Relaxed structures from a DFT study of SiCl4 adsorbed on Si-terminated tetragonal MoSi2(112) precovered with 4.0 PF3 per nm²

They can include metastable forms and reference structures, such as a clean host or a free molecule. Learned potentials proposed many of the starting structures, and made any amorphous part.

A slab (Cl4F15Mo24P5Si61), relaxed in rev-vdW-DF2 with the first 48 atoms held:
109
Lattice="12.8556 0 0 -3.222 9.6417 0 0 0 30" pbc="T T F"
Si 3.178 3.18 6
Si 9.606 3.18 6
Si -0.039 6.394 6
Si 6.389 6.394 6
Si 3.172 9.608 6
Si 9.6 9.608 6
Si 5.609 2.397 6.673
Si 12.036 2.397 6.673
Si 2.392 5.611 6.673
Si 8.82 5.611 6.673
Si -0.825 8.825 6.673
Si 5.603 8.825 6.673
Mo 1.581 1.583 7.321
Mo 8.009 1.583 7.321
Mo 4.793 4.797 7.321
Mo 11.22 4.797 7.321
Mo 1.576 8.011 7.321
Mo 8.004 8.011 7.321
Si 3.982 0.769 7.968
Si 10.41 0.769 7.968
Si 0.765 3.983 7.968
Si 7.193 3.983 7.968
Si 3.977 7.197 7.968
Si 10.404 7.197 7.968
Si 3.196 3.199 8.641
Si 9.624 3.199 8.641
Si -0.02 6.413 8.641
Si 6.407 6.413 8.641
Si 3.191 9.627 8.641
Si 9.619 9.627 8.641
Mo 5.597 2.385 9.289
Mo 12.024 2.385 9.289
Mo 2.38 5.599 9.289
Mo 8.808 5.599 9.289
Mo -0.836 8.813 9.289
Mo 5.591 8.813 9.289
Si 1.57 1.571 9.937
Si 7.997 1.571 9.937
Si 4.781 4.785 9.937
Si 11.209 4.785 9.937
Si 1.564 7.999 9.937
Si 7.992 7.999 9.937
Si 4 0.787 10.609
Si 10.428 0.787 10.609
Si 0.784 4.001 10.609
Si 7.212 4.001 10.609
Si 3.995 7.215 10.609
Si 10.423 7.215 10.609
Mo 3.188 3.152 11.271
Mo 6.413 6.366 11.261
Mo 9.638 9.585 11.3
Mo 6.377 0.011 11.365
Mo 9.589 3.225 11.361
Mo -0.049 6.428 11.366
Si 12.044 2.363 11.844
Si 5.535 2.484 11.785
Si 8.746 5.688 11.789
Si -0.879 8.88 11.784
Si 2.422 5.554 11.959
Si 5.628 8.757 11.954
Si 8.172 1.494 12.529
Si -1.486 4.728 12.551
Si 1.741 7.932 12.553
Si 1.617 1.555 12.668
Si 4.78 4.766 12.777
Si 7.988 7.979 12.764
Mo 10.499 0.752 13.123
Mo 0.819 3.94 13.135
Mo 4.058 7.16 13.122
Mo 4 0.823 13.323
Mo 7.215 4.022 13.326
Mo -2.408 7.224 13.34
Si 3.14 3.193 13.841
Si 6.375 6.397 13.828
Si 6.233 1.825 13.945
Si 9.568 9.555 13.864
Si 9.426 5.059 13.965
Si -0.203 8.294 13.973
Si 9.592 2.799 14.099
Si 0.017 6.04 14.078
Si 3.195 9.208 14.142
Si -0.454 2.182 14.378
Si 6.019 8.64 14.62
Si 2.887 5.429 14.689
P 3.777 0.937 15.657
P 6.974 4.128 15.665
P 10.227 7.297 15.684
F 2.381 1.279 16.328
F 5.6 4.523 16.346
F 8.84 7.654 16.36
F 4.627 1.972 16.511
F 7.877 5.112 16.53
F -1.759 8.313 16.55
F 7.274 2.849 16.569
F 10.562 6.027 16.58
F 0.894 9.322 16.575
P 11.833 1.948 16.699
F 11.028 0.711 17.221
F 10.957 3.119 17.257
F 0.701 4.932 17.29
F 0.139 1.973 17.748
Cl 4.252 9.301 17.658
P 2.23 4.77 17.765
F 2.532 6.313 18.034
F 1.89 4.389 19.287
Si 7.242 0.54 19.484
Cl 5.365 1.307 19.662
Cl 8.605 2.045 19.674
Cl 4.331 8.792 20.936

A slab (Cl4F15Mo24P5Si61), relaxed in rev-vdW-DF2 with the first 48 atoms held:
109
Lattice="12.8556 0 0 -3.222 9.6417 0 0 0 30" pbc="T T F"
Si 3.178 3.18 6
Si 9.606 3.18 6
Si -0.039 6.394 6
Si 6.389 6.394 6
Si 3.172 9.608 6
Si 9.6 9.608 6
Si 5.609 2.397 6.673
Si 12.036 2.397 6.673
Si 2.392 5.611 6.673
Si 8.82 5.611 6.673
Si -0.825 8.825 6.673
Si 5.603 8.825 6.673
Mo 1.581 1.583 7.321
Mo 8.009 1.583 7.321
Mo 4.793 4.797 7.321
Mo 11.22 4.797 7.321
Mo 1.576 8.011 7.321
Mo 8.004 8.011 7.321
Si 3.982 0.769 7.968
Si 10.41 0.769 7.968
Si 0.765 3.983 7.968
Si 7.193 3.983 7.968
Si 3.977 7.197 7.968
Si 10.404 7.197 7.968
Si 3.196 3.199 8.641
Si 9.624 3.199 8.641
Si -0.02 6.413 8.641
Si 6.407 6.413 8.641
Si 3.191 9.627 8.641
Si 9.619 9.627 8.641
Mo 5.597 2.385 9.289
Mo 12.024 2.385 9.289
Mo 2.38 5.599 9.289
Mo 8.808 5.599 9.289
Mo -0.836 8.813 9.289
Mo 5.591 8.813 9.289
Si 1.57 1.571 9.937
Si 7.997 1.571 9.937
Si 4.781 4.785 9.937
Si 11.209 4.785 9.937
Si 1.564 7.999 9.937
Si 7.992 7.999 9.937
Si 4 0.787 10.609
Si 10.428 0.787 10.609
Si 0.784 4.001 10.609
Si 7.212 4.001 10.609
Si 3.995 7.215 10.609
Si 10.423 7.215 10.609
Mo 3.179 3.193 11.264
Mo -0.05 6.403 11.289
Mo 6.399 6.37 11.278
Mo 3.207 9.619 11.292
Mo 9.633 9.587 11.315
Mo 9.603 3.224 11.37
Si 12.052 2.376 11.845
Si 5.519 2.458 11.799
Si 2.409 5.607 11.842
Si 8.748 5.689 11.798
Si -0.822 8.821 11.883
Si 5.598 8.765 11.908
Si 8.164 1.484 12.511
Si 1.64 1.564 12.649
Si -1.468 4.765 12.593
Si 1.606 7.984 12.608
Si 4.8 4.751 12.748
Si 7.997 7.982 12.787
Mo 4.015 0.761 13.104
Mo 10.476 0.76 13.164
Mo 0.834 3.991 13.166
Mo 4.015 7.189 13.178
Mo 7.204 4.002 13.317
Mo -2.364 7.284 13.392
Si 6.412 6.412 13.837
Si 6.256 1.633 13.879
Si 3.217 2.998 13.911
Si 0.079 6.297 13.876
Si 9.588 9.612 13.859
Si 9.423 5.119 13.987
Si 9.576 2.854 14.075
Si 2.786 5.317 14.312
Si -0.481 2.238 14.368
Si 5.742 8.745 14.436
Si -0.251 8.636 14.477
Si 2.783 9.034 14.479
P 6.891 3.956 15.641
P 10.045 7.41 15.721
F 8.544 7.412 16.236
F 5.524 4.418 16.316
P 1.245 8.443 16.354
F 7.027 2.604 16.48
F 7.838 4.804 16.595
P 12.014 1.959 16.679
F 10.579 6.259 16.673
F -2.366 8.626 16.652
F 4.494 0.179 17.14
P 2.686 4.719 17.145
F 2.456 7.651 17.123
F 11.144 0.806 17.279
F 2.964 3.168 17.322
F 0.19 7.701 17.339
F 11.369 3.205 17.371
F 0.453 1.808 17.542
F 1.215 4.756 17.73
Cl 7.993 0.039 18.228
F 3.476 5.238 18.408
Cl 5.674 2.057 19.544
Cl 8.857 2.997 19.478
Si 7.596 1.409 19.687
Cl 7.892 0.543 21.505

A slab (Cl4F15Mo24P5Si61), relaxed in rev-vdW-DF2 with the first 48 atoms held:
109
Lattice="12.8556 0 0 -3.222 9.6417 0 0 0 30" pbc="T T F"
Si 3.178 3.18 6
Si 9.606 3.18 6
Si -0.039 6.394 6
Si 6.389 6.394 6
Si 3.172 9.608 6
Si 9.6 9.608 6
Si 5.609 2.397 6.673
Si 12.036 2.397 6.673
Si 2.392 5.611 6.673
Si 8.82 5.611 6.673
Si -0.825 8.825 6.673
Si 5.603 8.825 6.673
Mo 1.581 1.583 7.321
Mo 8.009 1.583 7.321
Mo 4.793 4.797 7.321
Mo 11.22 4.797 7.321
Mo 1.576 8.011 7.321
Mo 8.004 8.011 7.321
Si 3.982 0.769 7.968
Si 10.41 0.769 7.968
Si 0.765 3.983 7.968
Si 7.193 3.983 7.968
Si 3.977 7.197 7.968
Si 10.404 7.197 7.968
Si 3.196 3.199 8.641
Si 9.624 3.199 8.641
Si -0.02 6.413 8.641
Si 6.407 6.413 8.641
Si 3.191 9.627 8.641
Si 9.619 9.627 8.641
Mo 5.597 2.385 9.289
Mo 12.024 2.385 9.289
Mo 2.38 5.599 9.289
Mo 8.808 5.599 9.289
Mo -0.836 8.813 9.289
Mo 5.591 8.813 9.289
Si 1.57 1.571 9.937
Si 7.997 1.571 9.937
Si 4.781 4.785 9.937
Si 11.209 4.785 9.937
Si 1.564 7.999 9.937
Si 7.992 7.999 9.937
Si 4 0.787 10.609
Si 10.428 0.787 10.609
Si 0.784 4.001 10.609
Si 7.212 4.001 10.609
Si 3.995 7.215 10.609
Si 10.423 7.215 10.609
Mo 3.215 3.156 11.3
Mo 6.399 6.366 11.27
Mo 9.628 9.58 11.269
Mo 6.382 0 11.363
Mo 9.586 3.227 11.364
Mo -0.054 6.438 11.358
Si 5.554 2.454 11.782
Si 2.401 5.578 11.841
Si 8.744 5.7 11.785
Si -0.895 8.9 11.787
Si 12.062 2.33 11.954
Si 5.632 8.766 11.969
Si -1.473 4.708 12.529
Si 8.175 1.504 12.554
Si 1.724 7.944 12.553
Si 4.828 4.77 12.67
Si 1.567 1.553 12.759
Si 7.991 7.978 12.779
Mo 10.491 0.732 13.115
Mo 0.855 3.966 13.126
Mo 4.026 7.151 13.133
Mo 4.025 0.793 13.337
Mo 7.207 4.04 13.326
Mo 10.429 7.23 13.325
Si 6.345 6.411 13.849
Si 9.583 9.61 13.84
Si 3.148 3.124 13.863
Si 9.439 5.035 13.943
Si 6.227 1.866 13.97
Si -0.224 8.278 13.966
Si 9.638 2.78 14.133
Si -0.04 6.022 14.073
Si 3.24 9.257 14.069
Si 2.751 5.393 14.368
Si -0.42 2.219 14.636
Si 6.208 8.638 14.744
P 3.789 0.846 15.676
P 6.986 4.12 15.664
P 10.209 7.284 15.669
F 2.394 1.173 16.345
F 5.587 4.451 16.337
F 8.829 7.626 16.364
F 7.837 5.128 16.545
F 10.552 5.996 16.544
F -1.767 8.278 16.547
F 4.641 1.859 16.56
F 7.316 2.841 16.552
F 0.911 9.208 16.562
P 2.371 5.206 16.72
F 1.143 6.021 17.256
P 11.331 1.131 17.422
F 10.237 2.303 17.38
F 2.145 3.843 17.451
F 3.499 5.827 17.605
Cl 4.195 9.259 17.644
F -0.373 1.946 18.173
F 10.758 0.4 18.728
Si 3.409 9.635 19.496
Cl 6.131 1.96 19.642
Cl 1.745 8.488 19.759
Cl 4.792 9.166 20.908

A slab (Cl4F15Mo24P5Si61), relaxed in rev-vdW-DF2 with the first 48 atoms held:
109
Lattice="12.8556 0 0 -3.222 9.6417 0 0 0 30" pbc="T T F"
Si 3.178 3.18 6
Si 9.606 3.18 6
Si -0.039 6.394 6
Si 6.389 6.394 6
Si 3.172 9.608 6
Si 9.6 9.608 6
Si 5.609 2.397 6.673
Si 12.036 2.397 6.673
Si 2.392 5.611 6.673
Si 8.82 5.611 6.673
Si -0.825 8.825 6.673
Si 5.603 8.825 6.673
Mo 1.581 1.583 7.321
Mo 8.009 1.583 7.321
Mo 4.793 4.797 7.321
Mo 11.22 4.797 7.321
Mo 1.576 8.011 7.321
Mo 8.004 8.011 7.321
Si 3.982 0.769 7.968
Si 10.41 0.769 7.968
Si 0.765 3.983 7.968
Si 7.193 3.983 7.968
Si 3.977 7.197 7.968
Si 10.404 7.197 7.968
Si 3.196 3.199 8.641
Si 9.624 3.199 8.641
Si -0.02 6.413 8.641
Si 6.407 6.413 8.641
Si 3.191 9.627 8.641
Si 9.619 9.627 8.641
Mo 5.597 2.385 9.289
Mo 12.024 2.385 9.289
Mo 2.38 5.599 9.289
Mo 8.808 5.599 9.289
Mo -0.836 8.813 9.289
Mo 5.591 8.813 9.289
Si 1.57 1.571 9.937
Si 7.997 1.571 9.937
Si 4.781 4.785 9.937
Si 11.209 4.785 9.937
Si 1.564 7.999 9.937
Si 7.992 7.999 9.937
Si 4 0.787 10.609
Si 10.428 0.787 10.609
Si 0.784 4.001 10.609
Si 7.212 4.001 10.609
Si 3.995 7.215 10.609
Si 10.423 7.215 10.609
Mo 3.179 3.19 11.271
Mo 9.635 3.161 11.322
Mo -0.017 6.4 11.292
Mo 6.389 6.418 11.343
Mo 3.189 9.605 11.296
Mo 9.584 9.62 11.315
Si 5.6 2.402 11.834
Si 8.822 5.592 11.842
Si -0.823 8.82 11.839
Si 5.532 8.852 11.801
Si 12.026 2.418 11.857
Si 2.402 5.604 11.922
Si 1.659 1.561 12.618
Si 8.12 7.969 12.602
Si 8.033 1.558 12.695
Si -1.585 4.785 12.66
Si 4.745 4.751 12.72
Si 1.601 7.981 12.664
Mo 0.814 4.019 13.135
Mo 4.018 0.789 13.163
Mo 7.231 3.977 13.165
Mo -2.4 7.202 13.16
Mo 4.005 7.241 13.268
Mo 10.491 0.854 13.369
Si 3.237 3.112 13.877
Si 9.561 3.168 13.881
Si -0.032 6.301 13.904
Si -3.15 9.473 13.904
Si 3.15 9.544 13.879
Si 6.373 6.122 13.977
Si 6.136 8.393 14.056
Si -0.194 2.164 14.285
Si -0.447 8.606 14.337
Si 5.92 2.194 14.353
Si 9.141 5.445 14.37
Si 2.506 5.328 14.521
P 10.305 0.905 15.716
P 3.743 6.987 15.706
F 8.896 1.091 16.411
F 4.701 8.148 16.412
F 2.481 7.516 16.543
F 11.045 2.007 16.617
F 7.579 9.313 16.595
P 5.495 1.869 16.715
P 8.741 5.056 16.659
F 4.397 5.895 16.687
P -1.216 8.548 16.687
F 4.359 0.861 17.122
F 1.584 0.341 17.177
F 7.97 3.788 17.185
F -2.493 7.754 17.167
Cl 0.444 4.488 17.312
F 4.953 3.166 17.411
F 7.924 6.175 17.395
F 9.997 4.982 17.599
F 6.574 1.439 17.768
F -0.241 8.142 17.854
Si 1.051 4.474 19.259
Cl 2.082 2.751 19.612
Cl 2.253 6.072 19.618
Cl -0.583 4.556 20.472

A slab (Cl4F15Mo24P5Si61), relaxed in rev-vdW-DF2 with the first 48 atoms held:
109
Lattice="12.8556 0 0 -3.222 9.6417 0 0 0 30" pbc="T T F"
Si 3.178 3.18 6
Si 9.606 3.18 6
Si -0.039 6.394 6
Si 6.389 6.394 6
Si 3.172 9.608 6
Si 9.6 9.608 6
Si 5.609 2.397 6.673
Si 12.036 2.397 6.673
Si 2.392 5.611 6.673
Si 8.82 5.611 6.673
Si -0.825 8.825 6.673
Si 5.603 8.825 6.673
Mo 1.581 1.583 7.321
Mo 8.009 1.583 7.321
Mo 4.793 4.797 7.321
Mo 11.22 4.797 7.321
Mo 1.576 8.011 7.321
Mo 8.004 8.011 7.321
Si 3.982 0.769 7.968
Si 10.41 0.769 7.968
Si 0.765 3.983 7.968
Si 7.193 3.983 7.968
Si 3.977 7.197 7.968
Si 10.404 7.197 7.968
Si 3.196 3.199 8.641
Si 9.624 3.199 8.641
Si -0.02 6.413 8.641
Si 6.407 6.413 8.641
Si 3.191 9.627 8.641
Si 9.619 9.627 8.641
Mo 5.597 2.385 9.289
Mo 12.024 2.385 9.289
Mo 2.38 5.599 9.289
Mo 8.808 5.599 9.289
Mo -0.836 8.813 9.289
Mo 5.591 8.813 9.289
Si 1.57 1.571 9.937
Si 7.997 1.571 9.937
Si 4.781 4.785 9.937
Si 11.209 4.785 9.937
Si 1.564 7.999 9.937
Si 7.992 7.999 9.937
Si 4 0.787 10.609
Si 10.428 0.787 10.609
Si 0.784 4.001 10.609
Si 7.212 4.001 10.609
Si 3.995 7.215 10.609
Si 10.423 7.215 10.609
Mo 3.183 3.19 11.273
Mo 9.633 3.159 11.314
Mo -0.02 6.398 11.27
Mo 6.389 6.42 11.343
Mo 3.188 9.611 11.295
Mo 9.584 9.619 11.308
Si 5.6 2.403 11.826
Si 8.833 5.594 11.829
Si 5.527 8.855 11.8
Si 12.026 2.418 11.858
Si 2.396 5.61 11.922
Si -0.816 8.813 11.869
Si 1.657 1.559 12.633
Si 8.126 7.972 12.601
Si 8.034 1.561 12.7
Si -1.589 4.788 12.685
Si 4.75 4.758 12.711
Si 1.575 7.977 12.716
Mo 0.809 4.016 13.122
Mo 4.016 0.796 13.168
Mo 7.243 3.987 13.161
Mo -2.394 7.204 13.167
Mo 4.005 7.236 13.273
Mo 10.485 0.855 13.372
Si 3.237 3.139 13.879
Si 9.578 3.18 13.869
Si 0 6.333 13.873
Si -3.154 9.476 13.905
Si 3.16 9.559 13.879
Si 6.37 6.122 13.985
Si 6.14 8.388 14.046
Si -0.202 2.166 14.29
Si 5.897 2.228 14.333
Si 9.097 5.459 14.348
Si -0.491 8.66 14.381
Si 2.412 5.385 14.527
P 10.251 0.922 15.72
P 3.765 6.972 15.715
F 8.825 1.124 16.387
F 4.783 8.068 16.425
F 10.986 2.019 16.623
F 2.539 7.526 16.579
F 7.493 9.329 16.609
P 5.493 2.15 16.698
P 9.364 5.174 16.66
F 4.371 5.82 16.66
F 10.877 5.293 17.061
F 4.027 2.284 17.229
F 1.245 0.286 17.328
Cl 0.976 3.688 17.327
F 6.005 0.942 17.546
F 6.159 3.337 17.474
F 8.778 6.355 17.516
P -1.148 8.572 17.474
F 8.937 3.963 17.566
F 0.208 9.2 18.02
F -1.75 8.131 18.886
Si 0.954 4.174 19.305
Cl 1.33 6.166 19.502
Cl -0.881 3.744 20.078
Cl 2.38 3.101 20.286

A slab (Cl4F15Mo24P5Si61), relaxed in rev-vdW-DF2 with the first 48 atoms held:
109
Lattice="12.8556 0 0 -3.222 9.6417 0 0 0 30" pbc="T T F"
Si 3.178 3.18 6
Si 9.606 3.18 6
Si -0.039 6.394 6
Si 6.389 6.394 6
Si 3.172 9.608 6
Si 9.6 9.608 6
Si 5.609 2.397 6.672
Si 12.036 2.397 6.672
Si 2.392 5.611 6.672
Si 8.82 5.611 6.672
Si -0.825 8.824 6.672
Si 5.603 8.824 6.672
Mo 1.581 1.583 7.32
Mo 8.009 1.583 7.32
Mo 4.793 4.797 7.32
Mo 11.22 4.797 7.32
Mo 1.576 8.01 7.32
Mo 8.004 8.01 7.32
Si 3.982 0.769 7.968
Si 10.41 0.769 7.968
Si 0.765 3.983 7.968
Si 7.193 3.983 7.968
Si 3.977 7.197 7.968
Si 10.404 7.197 7.968
Si 3.196 3.199 8.641
Si 9.624 3.199 8.641
Si -0.02 6.413 8.641
Si 6.407 6.413 8.641
Si 3.191 9.627 8.641
Si 9.619 9.627 8.641
Mo 5.597 2.385 9.289
Mo 12.024 2.385 9.289
Mo 2.38 5.599 9.289
Mo 8.808 5.599 9.289
Mo -0.836 8.813 9.289
Mo 5.591 8.813 9.289
Si 1.57 1.571 9.937
Si 7.997 1.571 9.937
Si 4.781 4.785 9.937
Si 11.209 4.785 9.937
Si 1.564 7.999 9.937
Si 7.992 7.999 9.937
Si 4 0.787 10.609
Si 10.428 0.787 10.609
Si 0.784 4.001 10.609
Si 7.212 4.001 10.609
Si 3.995 7.215 10.609
Si 10.423 7.215 10.609
Mo 3.161 3.192 11.307
Mo 9.622 3.183 11.294
Mo -0.011 6.373 11.315
Mo 6.394 6.405 11.272
Mo 3.191 9.612 11.268
Mo 9.601 9.635 11.34
Si 11.961 2.426 11.801
Si 8.812 5.617 11.827
Si -0.812 8.809 11.83
Si 5.618 2.384 11.875
Si 2.382 5.631 11.86
Si 5.607 8.826 11.921
Si 1.702 1.546 12.602
Si 4.868 4.772 12.632
Si 8.006 1.549 12.721
Si 11.244 4.774 12.699
Si 1.624 8.003 12.682
Si 7.961 7.973 12.711
Mo 4.021 7.231 13.123
Mo 4.039 0.776 13.164
Mo 7.228 4.01 13.165
Mo -2.403 7.201 13.161
Mo 10.44 0.809 13.272
Mo 0.842 4.071 13.373
Si 3.281 3.049 13.903
Si 9.591 3.132 13.88
Si 6.448 6.347 13.878
Si -0.07 6.393 13.869
Si 3.211 9.55 13.873
Si 9.588 9.341 13.977
Si -0.285 1.966 14.05
Si 3.014 5.381 14.295
Si 9.104 5.445 14.335
Si -0.541 8.672 14.349
Si 5.943 2.233 14.397
Si 5.636 8.593 14.52
P 10.216 0.528 15.713
P 0.61 4.144 15.722
F 11.228 1.63 16.424
F -0.818 4.327 16.39
F 9 1.045 16.611
F 1.092 2.915 16.613
F 1.332 5.252 16.624
F 7.64 9.01 16.62
P 8.645 5.326 16.694
P -0.364 8.389 16.666
F 1.123 8.516 17.146
F 7.164 5.405 17.194
F 4.518 3.703 17.269
Cl 4.145 7.1 17.356
P 5.11 2.236 17.486
F 9.167 4.106 17.518
F 9.262 6.506 17.517
F -0.824 7.158 17.528
F -1.008 9.55 17.504
F 6.548 2.653 18.029
F 4.432 1.97 18.91
Si 4.494 7.448 19.334
Cl 6.436 7.996 19.602
Cl 3.27 8.951 19.967
Cl 4.109 5.75 20.389

A slab (F15Mo24P5Si60), relaxed in rev-vdW-DF2 with the first 48 atoms held:
104
Lattice="12.8556 0 0 -3.222 9.6417 0 0 0 30" pbc="T T F"
Si 3.178 3.18 6
Si 9.606 3.18 6
Si -0.039 6.394 6
Si 6.389 6.394 6
Si 3.172 9.608 6
Si 9.6 9.608 6
Si 5.609 2.397 6.673
Si 12.036 2.397 6.673
Si 2.392 5.611 6.673
Si 8.82 5.611 6.673
Si -0.825 8.825 6.673
Si 5.603 8.825 6.673
Mo 1.581 1.583 7.321
Mo 8.009 1.583 7.321
Mo 4.793 4.797 7.321
Mo 11.22 4.797 7.321
Mo 1.576 8.011 7.321
Mo 8.004 8.011 7.321
Si 3.982 0.769 7.968
Si 10.41 0.769 7.968
Si 0.765 3.983 7.968
Si 7.193 3.983 7.968
Si 3.977 7.197 7.968
Si 10.404 7.197 7.968
Si 3.196 3.199 8.641
Si 9.624 3.199 8.641
Si -0.02 6.413 8.641
Si 6.407 6.413 8.641
Si 3.191 9.627 8.641
Si 9.619 9.627 8.641
Mo 5.597 2.385 9.289
Mo 12.024 2.385 9.289
Mo 2.38 5.599 9.289
Mo 8.808 5.599 9.289
Mo -0.836 8.813 9.289
Mo 5.591 8.813 9.289
Si 1.57 1.571 9.937
Si 7.997 1.571 9.937
Si 4.781 4.785 9.937
Si 11.209 4.785 9.937
Si 1.564 7.999 9.937
Si 7.992 7.999 9.937
Si 4 0.787 10.609
Si 10.428 0.787 10.609
Si 0.784 4.001 10.609
Si 7.212 4.001 10.609
Si 3.995 7.215 10.609
Si 10.423 7.215 10.609
Mo 3.179 3.195 11.266
Mo -0.05 6.404 11.291
Mo 6.4 6.368 11.281
Mo 3.206 9.618 11.292
Mo 9.633 9.588 11.316
Mo 9.603 3.223 11.366
Si 12.051 2.377 11.848
Si 5.519 2.457 11.797
Si 2.408 5.607 11.839
Si 8.751 5.687 11.799
Si -0.822 8.822 11.885
Si 5.6 8.765 11.903
Si 8.161 1.485 12.513
Si 1.64 1.563 12.647
Si -1.474 4.767 12.597
Si 1.607 7.985 12.606
Si 4.805 4.754 12.743
Si 7.997 7.979 12.79
Mo 4.016 0.763 13.102
Mo 10.472 0.759 13.162
Mo 0.831 3.992 13.168
Mo 4.016 7.187 13.176
Mo 7.207 3.999 13.323
Mo -2.362 7.286 13.392
Si 6.412 6.41 13.846
Si 6.249 1.643 13.882
Si 3.213 2.998 13.907
Si 0.08 6.297 13.876
Si 9.583 9.612 13.861
Si 9.589 2.868 14.048
Si 9.414 5.136 14
Si 2.788 5.313 14.315
Si -0.476 2.237 14.378
Si 5.726 8.753 14.424
Si -0.228 8.632 14.485
Si 2.804 9.043 14.465
P 6.906 3.916 15.653
P 10.074 7.424 15.724
F 5.509 4.281 16.325
F 8.578 7.404 16.253
P 1.289 8.506 16.365
F 7.138 2.576 16.49
F 7.793 4.825 16.608
F -2.347 8.651 16.647
P 11.893 1.921 16.679
F 10.638 6.287 16.677
P 2.572 4.73 17.008
F 4.55 0.271 17.099
F 2.509 7.74 17.146
F 11.056 0.709 17.21
F 2.775 3.173 17.192
F 11.122 3.11 17.348
F 0.241 7.809 17.389
F 0.275 1.836 17.632
F 1.102 4.847 17.576
F 3.381 5.225 18.262
